- gas-phase protolytic release of cyclopentadiene from CpTa(CO)4 by HCOOH, leaving Ta(HCOO)(CO)4: transition-state theory with Eckart tunneling on r2SCAN-D4//ωB97X-D3(BJ) (remark: the same calculation in ωB97M-V missed its lab check on rates) decadic logarithm of the reaction rate constant in cm³ per molecule per second at 100 °C in the high-pressure limit -30.8, decadic logarithm of the reaction rate constant in cm³ per molecule per second at 200 °C in the high-pressure limit -27.6, decadic logarithm of the reaction rate constant in cm³ per molecule per second at 300 °C in the high-pressure limit -25.4, decadic logarithm of the reaction rate constant in cm³ per molecule per second at 400 °C in the high-pressure limit -23.8